Calculated properties

The P-B pair (P<sub>Si</sub>–B<sub>Si</sub>) in low quartz (SiO<sub>2</sub>) (charge 0, C1 symmetry, local vibrational mode: the 2nd highest of 6) was studied in RPBE at r²SCAN's lattice (remark: its lab check passed, but had no case like this), where its harmonic vibrational frequency equals 1276 cm^-1.

Within PBEsol, the band of the Si-P stretch of PH2 bonded to Si (mixed with the motion of the slab's own bonds; one mode per cell) at the reacting site after the step PH3(g) → PH2* + H* (at an adatom and the nearest rest atom (bare Si and bare Si)) on clean Si(111)-2×2 with adatoms (slab model with a cell area of 1.5 nm²) (remark: the product may have lower forms) is found to have a harmonic frequency of 453 cm^-1.

Within r²SCAN+rVV10, the band of the bend of OH bonded to two Hf (the 2nd highest in wavenumber of 5 such; one mode per cell) at the reacting site after the step O-H* + HfCl4 → O-HfCl3* + HCl on hydroxylated (-111)-oriented monoclinic HfO<sub>2</sub> surface with 2.3 × 10¹⁴ terminal and 2.3 × 10¹⁴ bridging OH per cm² (slab model with a cell area of 1.3 nm²) (remark: such values missed their lab check in r2SCAN+rVV10; the product may have lower forms) is found to have a harmonic frequency of 934 cm^-1 and a harmonic frequency of the deuterated isotopologue (D replacing H) of 673 cm^-1.

Within rev-vdW-DF2, the band of the Si-N stretch of NH2 bonded to Si (mixed with the motion of the slab's own bonds; 4 modes per cell) at the reacting site before the step N-H* + MoF6 → N-MoF5* + HF on β-Si<sub>3</sub>N<sub>4</sub>(0001) covered with NH<sub>2</sub> (6.0 nm⁻²) and NH (6.0 nm⁻²) (slab model with a cell area of 1.5 nm²) (remark: such values missed their lab check in r2SCAN+rVV10) is found to have an ω<sub>harm</sub> (intensity-weighted mean) of 808 cm^-1.